DFT results

According to PET-OMAD-S (machine-learned potential), InGa2Al2As5 (No. 8) ((001) biaxial strain, ε∥ = +2%, ε⊥ = 0) has an energy relative to the unstrained structure of 8.295 meV per atom and a mean in-plane normal stress in the tension-positive convention of 2.669 GPa. According to PBE, Mg4STe3 (P-4m2) (+1.5% biaxial strain in the (001) plane, other dimensions held) has an energy relative to the unstrained structure of 3.541 meV per atom and a mean in-plane normal stress in the tension-positive convention of 1.197 GPa. At the PET-OMat-S (machine-learned potential) level, Ag2Al3 (No. 164) (-4.5% strain along [0001], no Poisson relaxation) shows an energy relative to the unstrained structure of 17.26 meV per atom and a uniaxial stress (+ tensile, − compressive) of -7.283 GPa. According to EAM (force field), Co3Pd (No. 166) (under biaxial strain of -1% in the (0001) plane) has an energy relative to the unstrained structure of 2.503 meV per atom and a mean in-plane normal stress in the tension-positive convention of -3.331 GPa. At the r2SCAN+rVV10 level, GeBiGa3Te7 (No. 156) ((0001) biaxial strain, ε∥ = +1.5%, ε⊥ = 0) shows an energy relative to the unstrained structure of 4.080 meV per atom and a mean in-plane normal stress in the tension-positive convention of 1.445 GPa. At the SevenNet-0 (machine-learned potential) level, Ga3AlAs4 (No. 156) ((0001) biaxial strain, ε∥ = +1.5%, ε⊥ = 0) shows an energy relative to the unstrained structure of 4.575 meV per atom and a mean in-plane normal stress in the tension-positive convention of 1.978 GPa. At the r2SCAN+D3(BJ) level, Hf3Zr2S3Se7 (No. 156) (under biaxial strain of +0.75% in the (0001) plane) shows an energy relative to the unstrained structure of 1.271 meV per atom and a mean in-plane normal stress in the tension-positive convention of 1.104 GPa. According to PET-OMAD-S (machine-learned potential), TlTi5S8 (No. 12) (under biaxial strain of +2.4% in the (001) plane) has an energy relative to the unstrained structure of 7.049 meV per atom and a mean in-plane normal stress in the tension-positive convention of 2.558 GPa. According to LDA, ZnWO4 (P2/c) (-0.75% uniaxial strain along [100]) has an energy relative to the unstrained structure of 0.277 meV per atom and a uniaxial stress (+ tensile, − compressive) of -1.152 GPa. According to PET-OMat-S (machine-learned potential), CoZnO2 (No. 156) (under biaxial strain of -1.2% in the (0001) plane) has an energy relative to the unstrained structure of 2.451 meV per atom and a mean in-plane normal stress in the tension-positive convention of -2.517 GPa. At the MACE-MPA-0 (machine-learned potential) level, cubic WO3 (uniaxial strain ε = +1% along [001]) shows an energy relative to the unstrained structure of 2.308 meV per atom and a uniaxial stress (+ tensile, − compressive) of 5.069 GPa. At the rev-vdW-DF2 level, C (R-3m) (-1.2% biaxial strain in the (0001) plane) shows an energy relative to the unstrained structure of 10.26 meV per atom and a mean in-plane normal stress in the tension-positive convention of -15.43 GPa. At the PET-OMat-S (machine-learned potential) level, TaWMo2Si8 (No. 47) (under biaxial strain of +1.5% in the (100) plane) shows an energy relative to the unstrained structure of 7.418 meV per atom and a mean in-plane normal stress in the tension-positive convention of 5.558 GPa. At the PET-OMat-S (machine-learned potential) level, MnCoPtNi (No. 47) (under biaxial strain of +3% in the (001) plane) shows an energy relative to the unstrained structure of 14.69 meV per atom and a mean in-plane normal stress in the tension-positive convention of 5.884 GPa. At the PBEsol level, SrSnO2 (No. 11) (shear strain of +0.75% between the [001] and [010] directions) shows an energy relative to the unstrained structure of 0.118 meV per atom, a shear stress of 0.230 GPa and a direction-averaged hole mass mh (harmonic mean) of 2.952 m0. According to PET-OMat-S+D3(BJ) (machine-learned potential), Cu2BiSbS4 (No. 11) (uniaxial strain ε = -2.4% along [010]) has an energy relative to the unstrained structure of 2.448 meV per atom and a uniaxial stress (+ tensile, − compressive) of -1.615 GPa. According to PET-OMat-S (machine-learned potential), Mn2STe (R-3m) (-2.4% uniaxial strain along [0001]) has an energy relative to the unstrained structure of 3.500 meV per atom and a uniaxial stress (+ tensile, − compressive) of -2.224 GPa. At the PET-OMat-S (machine-learned potential) level, Mn6IrFeN2 (No. 225) ((001) biaxial strain, ε∥ = +2.4%, ε⊥ = 0) shows an energy relative to the unstrained structure of 7.661 meV per atom and a mean in-plane normal stress in the tension-positive convention of 4.390 GPa. According to PBEsol, wurtzite InN (P63mc) (+1.5% uniaxial strain along [1-100], other dimensions held) has an energy relative to the unstrained structure of 2.018 meV per atom and a uniaxial stress (+ tensile, − compressive) of 3.180 GPa. At the rigid-ion Morse (force field) level, CoTiO3 (R-3) (+3% biaxial strain in the (10-10) plane, other dimensions held) shows an energy relative to the unstrained structure of 19.09 meV per atom and a mean in-plane normal stress in the tension-positive convention of 8.823 GPa. At the PBEsol level, Ga4As3Sb (R3m) (-2.4% biaxial strain in the (0001) plane, other dimensions held) shows an energy relative to the unstrained structure of 15.09 meV per atom and a mean in-plane normal stress in the tension-positive convention of -4.255 GPa. At the PBEsol level, BaTe3 (P-421m) (+2.4% uniaxial strain along [100]) shows an energy relative to the unstrained structure of 1.649 meV per atom and a uniaxial stress (+ tensile, − compressive) of 0.652 GPa. According to PBEsol+D3(BJ), BaBiO2Br (No. 107) (uniaxial strain ε = +1% along [110]) has an energy relative to the unstrained structure of 0.742 meV per atom and a uniaxial stress (+ tensile, − compressive) of 1.103 GPa. According to MACE-MPA-0 (machine-learned potential), TiGaSb (No. 43) (shear strain of +0.75% between the [001] and [010] directions) has an energy relative to the unstrained structure of 0.091 meV per atom and a shear stress of 0.212 GPa. According to EAM (force field), Fe2Co2PtNi7 (No. 25) (under biaxial strain of +4.5% in the (001) plane) has an energy relative to the unstrained structure of 10.89 meV per atom and a mean in-plane normal stress in the tension-positive convention of 2.297 GPa. At the PBEsol level, In8P3As5 (Pm) (-1% biaxial strain in the (001) plane) shows an energy relative to the unstrained structure of 2.110 meV per atom and a mean in-plane normal stress in the tension-positive convention of -1.253 GPa. At the MACE-MPA-0 (machine-learned potential) level, TiMoC (No. 156) (+1% strain along [0001], no Poisson relaxation) shows an energy relative to the unstrained structure of 1.733 meV per atom and a uniaxial stress (+ tensile, − compressive) of 4.464 GPa. According to PBE, MgSnAs2 (R3m) (-1.5% uniaxial strain along [0001]) has an energy relative to the unstrained structure of 1.246 meV per atom and a uniaxial stress (+ tensile, − compressive) of -0.930 GPa. According to r2SCAN, smithsonite (ZnCO3) (No. 167) (under biaxial strain of +1.6% in the (0001) plane) has an energy relative to the unstrained structure of 4.375 meV per atom and a mean in-plane normal stress in the tension-positive convention of 4.628 GPa. At the MACE-MPA-0 (machine-learned potential) level, TiIrO4 (Cmmm) (+2% uniaxial strain along [001]) shows an energy relative to the unstrained structure of 3.138 meV per atom and a uniaxial stress (+ tensile, − compressive) of 4.752 GPa. At the SevenNet-0 (machine-learned potential) level, a two-dimensional structure of BO2N (uniaxially strained in-plane by -0.5%, normal to a shortest lattice vector) shows an energy relative to the unstrained structure of 0.151 meV per atom and a uniaxial membrane stress (negative in compression) of -0.542 N/m. According to PET-OMat-S+D3(BJ) (machine-learned potential), a two-dimensional structure of AuHO2 (uniaxial Δa/a0 = +1.5%, with a the shortest lattice vector) has an energy relative to the unstrained structure of 1.917 meV per atom and a uniaxial membrane stress (negative in compression) of 1.243 N/m.